DFT results

* trigonal HfScN (No. 156): HISS density of states within about 0.2 eV of the Fermi energy 0.519 states/eV per atom, ⟨vF⟩ 3.805 10⁵ m/s
* tetragonal IrRu2Si3 (No. 123), (101) surface, 5.6-Å-thick slab: HSE06 (remark: doubtful) density of states within about 0.2 eV of the Fermi energy 0.271 states/eV per atom
* orthorhombic Pt2LaGe (No. 62), (001) surface, 8.8-Å-thick slab: r2SCAN+SOC density of states within about 0.2 eV of the Fermi energy 0.339 states/eV per atom
* tetragonal RhCa2N2 (No. 139), (001) surface, 18.4-Å-thick slab: LDA density of states within about 0.2 eV of the Fermi energy 0.732 states/eV per atom
* BaLaNiRuO6 (I-4), (100) surface, 11.1 Å film: PBEsol (remark: doubtful: two programs disagree under PBEsol) density of states within about 0.2 eV of the Fermi energy 0.280 states/eV per atom, spin polarisation near the Fermi level 17.75 %
* Ca2Pd3, (110) film, about 9 Å thick: optB88-vdW density of states within about 0.2 eV of the Fermi energy 0.438 states/eV per atom
* rhombohedral TaZr3S8 (No. 166), two-dimensional crystal, 3 ML: HSE06+D3(BJ) density of states within about 0.2 eV of the Fermi energy 0.305 states/eV per atom
* Au3Cu2 (Immm), (001) surface, 15.0 Å film: HSE06 density of states within about 0.2 eV of the Fermi energy 0.244 states/eV per atom
* SrLaTeSe (R3m), (11-20) surface, 4.4 Å film: r2SCAN density of states within about 0.2 eV of the Fermi energy 0.912 states/eV per atom
* MoSi2 (Pnma), (001) surface, 12.5 Å film: PBEsol density of states within about 0.2 eV of the Fermi energy 0.215 states/eV per atom
* orthorhombic Al2ZnAu2 (No. 59): PBEsol density of states within about 0.2 eV of the Fermi energy 0.233 states/eV per atom
* MoReSe4 (Pmmn), sheet, 4 layers: LDA density of states within about 0.2 eV of the Fermi energy 0.481 states/eV per atom
* LaY5As6 (C2/m), (010) surface, 18.5 Å film: optB88-vdW density of states within about 0.2 eV of the Fermi energy 0.222 states/eV per atom
* orthorhombic Pd5Rh (No. 65), (010) surface, 11.6-Å-thick slab: HSE06 density of states within about 0.2 eV of the Fermi energy 0.981 states/eV per atom
* FeSb2O6 (P42/mnm), (100) surface, 7.0 Å film: N12 density of states within about 0.2 eV of the Fermi energy 0.206 states/eV per atom, max. atomic spin moment ms 3.591 μ_B
* hexagonal Zn3CuAu2Sc3 (No. 189), (10-10) surface, 18.2-Å-thick slab: vdW-DF density of states within about 0.2 eV of the Fermi energy 0.801 states/eV per atom
* hexagonal CuCo5 (No. 187), (11-20) surface, 4.9-Å-thick slab: HISS (remark: doubtful: the run may have ended in a false, metastable or unconverged electronic or spin state) density of states within about 0.2 eV of the Fermi energy 0.256 states/eV per atom, spin polarisation near the Fermi level 12.64 %, max. atomic spin moment ms 2.029 μ_B
* NbTaTi3, (110) slab, approximately 10 Å thick, indexed in the unit cell of the ordered structure: HSE06 density of states within about 0.2 eV of the Fermi energy 1.052 states/eV per atom
* fcc Ag, (311) surface, 15.9-Å-thick slab: TM density of states within about 0.2 eV of the Fermi energy 0.287 states/eV per atom
* orthorhombic NbTiSi4 (No. 22), (110) surface, 8.3-Å-thick slab: r2SCAN density of states within about 0.2 eV of the Fermi energy 0.415 states/eV per atom
* hexagonal Co (No. 191), (0001) surface, 4.0-Å-thick slab: PBEsol+SOC density of states within about 0.2 eV of the Fermi energy 1.406 states/eV per atom, max. atomic spin moment ms 1.821 μ_B, largest orbital moment magnitude on any atom 0.111 μ_B
* hexagonal AlCrTi4N2 (No. 187): HSE06 density of states within about 0.2 eV of the Fermi energy 0.347 states/eV per atom, spin polarisation near the Fermi level 24.48 %, max. atomic spin moment ms 3.559 μ_B
* Nb2RuTe4, (110) film, about 11 Å thick (on the ordered crystal's own axes), with S for the outermost Te: PBEsol density of states within about 0.2 eV of the Fermi energy 0.627 states/eV per atom
* orthorhombic Sn2PdLa (No. 63), (100) surface, 4.5-Å-thick slab: r2SCAN density of states within about 0.2 eV of the Fermi energy 0.740 states/eV per atom